Computed values

r²SCAN shifted to the HSE06 gap predicts that Li2NpPuS4 (P2/m) has a calculated onset above band gap of 0.16 eV, an onset of direct absorption at 10 per μm of 1.54 eV, a direct absorption at 589 nm of 17 per μm and an efficiency of an ideal solar cell 0.5 μm thick by direct absorption of 27.8 %.
r²SCAN shifted to the HSE06 gap predicts that tantalum dioxide (I41/a) has a calculated onset above band gap of 0.33 eV, an onset of direct absorption at 10 per μm of 1.59 eV, a direct absorption at 589 nm of 36 per μm and an efficiency of an ideal solar cell 0.5 μm thick by direct absorption of 23.5 %.